rhombohedral lithium niobate (R3c), ruthenium in an interstitial position by r²SCAN (remark: the guest may have taken a host atom's site) → ruthenium Bader net charge at a total defect charge of +5 2.16 e, ruthenium Bader net charge at a total defect charge of +4 1.89 e, ruthenium Bader net charge at a total defect charge of +3 1.59 e, ruthenium Bader net charge at a total defect charge of +2 1.28 e
monoclinic hafnium oxide, ruthenium-for-hafnium substitution by r²SCAN → ruthenium Bader net charge at a total defect charge of +3 2.30 e, ruthenium Bader net charge at a total defect charge of +2 2.23 e, ruthenium Bader net charge at a total defect charge of +1 2.15 e, ruthenium Bader net charge at a total defect charge of 0 1.88 e, ruthenium Bader net charge at a total defect charge of -1 1.56 e, ruthenium Bader net charge at a total defect charge of -2 1.17 e
ferroelectric orthorhombic zirconia, ruthenium-for-zirconium substitution by r²SCAN → ruthenium Bader net charge at a total defect charge of -2 1.18 e, ruthenium Bader net charge at a total defect charge of -4 0.47 e
monoclinic arsenic triselenide, ruthenium in an interstitial position by r2SCAN+rVV10 → ruthenium Bader net charge at a total defect charge of +2 0.46 e, ruthenium Bader net charge at a total defect charge of +1 0.40 e, ruthenium Bader net charge at a total defect charge of 0 0.20 e, ruthenium Bader net charge at a total defect charge of -1 0.21 e, ruthenium Bader net charge at a total defect charge of -2 0.16 e
zincblende aluminum arsenide (F-43m), ruthenium-for-aluminum substitution by r²SCAN → ruthenium Bader net charge at a total defect charge of +1 0.18 e, ruthenium Bader net charge at a total defect charge of 0 0.16 e
sinoite (disilicon dinitride oxide), ruthenium-for-silicon substitution by r²SCAN → ruthenium Bader net charge at a total defect charge of +1 1.67 e, ruthenium Bader net charge at a total defect charge of 0 1.48 e, ruthenium Bader net charge at a total defect charge of -1 1.26 e, ruthenium Bader net charge at a total defect charge of -3 0.45 e, ruthenium Bader net charge at a total defect charge of -4 0.19 e
zincblende indium arsenide (F-43m), ruthenium-for-indium substitution by r2SCAN+rVV10 → ruthenium Bader net charge at a total defect charge of +1 0.16 e
Ru(0001) with an adatom, added Ru atom (originally bonded to 3 Ru) carrying 2 Cl, 1.57 nm² slab cell by r2SCAN+rVV10 (remark: its electronic state is in doubt) → q_Bader(Ru) 0.39 e, total net charge on the ligands (Bader) -0.98 e, outward displacement Δz of the ruthenium atom 0.05 Å, shortest surface bond of the Ru atom 2.35 Å, number of remaining Ru–surface bonds 4
rutile TiO2 (P42/mnm), Ru on Ti's site by r²SCAN → ruthenium Bader net charge at a total defect charge of +4 2.52 e, ruthenium Bader net charge at a total defect charge of +3 2.42 e, ruthenium Bader net charge at a total defect charge of +2 2.33 e, ruthenium Bader net charge at a total defect charge of +1 2.21 e, ruthenium Bader net charge at a total defect charge of 0 1.94 e, ruthenium Bader net charge at a total defect charge of -1 1.68 e
rhombohedral YOF (R-3m), interstitial Ru by r²SCAN → ruthenium Bader net charge at a total defect charge of -2 -0.75 e
zincblende indium antimonide, ruthenium-for-indium substitution by r2SCAN+rVV10 → ruthenium Bader net charge at a total defect charge of +1 -0.22 e, ruthenium Bader net charge at a total defect charge of 0 -0.24 e
2H-MoS2 (P63/mmc), Ru on Mo's site by r2SCAN+rVV10 → ruthenium Bader net charge at a total defect charge of +2 0.64 e, ruthenium Bader net charge at a total defect charge of +1 0.64 e, ruthenium Bader net charge at a total defect charge of 0 0.60 e, ruthenium Bader net charge at a total defect charge of -1 0.62 e
CuAu-ordered GaAlAs2 (P-4m2), Ru on Al's site, an ordered alloy by r²SCAN (remark: this charge state isn't settled) → ruthenium Bader net charge at a total defect charge of -1 0.09 e
Al7BN8 (Cm), ruthenium-for-boron substitution, chemically ordered alloy by r²SCAN → ruthenium Bader net charge at a total defect charge of +3 1.65 e, ruthenium Bader net charge at a total defect charge of +2 1.48 e, ruthenium Bader net charge at a total defect charge of +1 1.27 e, ruthenium Bader net charge at a total defect charge of 0 1.05 e, ruthenium Bader net charge at a total defect charge of -1 0.75 e, ruthenium Bader net charge at a total defect charge of -2 0.42 e
cuprous oxide (Pn-3m), ruthenium in an interstitial position by r²SCAN (remark: the guest may have taken a host atom's site) → ruthenium Bader net charge at a total defect charge of 0 0.41 e
zinc-blende CdS (F-43m), Ru on Cd's site by r²SCAN → ruthenium Bader net charge at a total defect charge of +2 0.86 e, ruthenium Bader net charge at a total defect charge of +1 0.80 e
hexagonal boron nitride, ruthenium in an interstitial position by r2SCAN+rVV10 → ruthenium Bader net charge at a total defect charge of +2 0.86 e, ruthenium Bader net charge at a total defect charge of +1 0.59 e, ruthenium Bader net charge at a total defect charge of 0 0.31 e, ruthenium Bader net charge at a total defect charge of -1 0.04 e, ruthenium Bader net charge at a total defect charge of -2 -0.23 e
3C-silicon carbide, ruthenium-for-silicon substitution by r²SCAN → ruthenium Bader net charge at a total defect charge of +2 1.02 e, ruthenium Bader net charge at a total defect charge of +1 0.90 e, ruthenium Bader net charge at a total defect charge of 0 0.76 e
tetragonal PbTiO3 (P4mm), interstitial Ru by r²SCAN (remark: this charge state isn't settled) → ruthenium Bader net charge at a total defect charge of +3 1.29 e, ruthenium Bader net charge at a total defect charge of +2 0.80 e
α-quartz germanium dioxide (P3121), ruthenium in an interstitial position by r²SCAN (remark: this charge state isn't settled) → ruthenium Bader net charge at a total defect charge of +4 1.94 e, ruthenium Bader net charge at a total defect charge of +3 1.55 e
diamond-cubic germanium (Fd-3m), ruthenium in an interstitial position by r²SCAN (remark: this charge state isn't settled) → ruthenium Bader net charge at a total defect charge of 0 -0.37 e
α-arsenic telluride (C2/m), ruthenium in an interstitial position by r2SCAN+rVV10 → ruthenium Bader net charge at a total defect charge of +2 0.02 e, ruthenium Bader net charge at a total defect charge of 0 -0.03 e
YAl3N4 (Cm), interstitial Ru, an ordered alloy by r²SCAN → ruthenium Bader net charge at a total defect charge of 0 -0.52 e, ruthenium Bader net charge at a total defect charge of -1 -1.00 e, ruthenium Bader net charge at a total defect charge of -2 -1.45 e
In4AsP3 (P-43m), ruthenium in an interstitial position, chemically ordered alloy by r2SCAN+rVV10 → ruthenium Bader net charge at a total defect charge of +2 0.21 e, ruthenium Bader net charge at a total defect charge of +1 0.07 e, ruthenium Bader net charge at a total defect charge of 0 -0.11 e
wurtzite CdSe (P63mc), Ru on Cd's site by r2SCAN+rVV10 → ruthenium Bader net charge at a total defect charge of +2 0.59 e, ruthenium Bader net charge at a total defect charge of +1 0.58 e
In3AlAs4 (P-43m), ruthenium in an interstitial position, chemically ordered alloy by r2SCAN+rVV10 → ruthenium Bader net charge at a total defect charge of +2 -0.01 e, ruthenium Bader net charge at a total defect charge of +1 -0.15 e, ruthenium Bader net charge at a total defect charge of 0 -0.28 e
GeSi3 (P-4m2), Ru on Si's site, an ordered alloy, on the 1c site with 4 Si neighbours at a mean 2.36 Å by r²SCAN (remark: may be far off, from a poor partition) → ruthenium Bader net charge at a total defect charge of 0 -1.30 e